{"compound": "TiPdSi2", "space_group": "Pmn21", "system": "Ge substituting for Si (next to 4 Pd, 4 Si and 3 Ti), 1 in 16", "method": "PBEsol", "substitution energy [eV]": 0.43}
{"compound": "SiO2 (110)", "space_group": "C2221, orthorhombic", "system": "slab thickness = 4.4 Å", "method": "SCAN", "remark": "doubtful: it includes the strain energy of another functional's geometry", "E_surf [J m⁻²]": 0.69, "lab value": "SiO2 (amorphous): mean surface energy = 0.26 J/m² (296 K, total surface energy (enthalpy), heat of solution)"}
{"compound": "SnGe4SeTe4 (11-20)", "space_group": "R3m, rhombohedral", "system": "slab thickness = 4.2 Å", "method": "PBEsol", "VBM depth below vacuum [eV]": 4.53}
{"compound": "Pb2STe", "space_group": "P3m1", "system": "(11-20) surface, 6.5 Å film", "method": "PBEsol", "EA [eV]": 4.19}
{"compound": "PbMgSeTe", "space_group": "R3m, rhombohedral", "method": "r²SCAN", "hole effective mass (harmonic mean over directions) [m_0]": 0.297}
{"compound": "HfSiC2 (11-20)", "space_group": "P3m1, trigonal", "system": "slab thickness = 8.3 Å", "method": "PBEsol", "E_surf [J m⁻²]": 1.65}
{"compound": "ZrPtGe2", "space_group": "Pmn21", "system": "(100) surface, 6.2 Å film", "method": "MS2", "remark": "doubtful: it includes the strain energy of another functional's geometry", "E_surf [J m⁻²]": 1.44}
{"compound": "Zr2SSe3", "space_group": "Cm", "system": "sheet, 1 layer", "method": "r2SCAN+D3(BJ)", "mean distance to the closest neighbouring atom [angstrom]": 2.626, "vertical distance between the top and bottom atoms [angstrom]": 3.172, "a-axis lattice constant [angstrom]": 3.769, "lattice constant b [angstrom]": 6.514}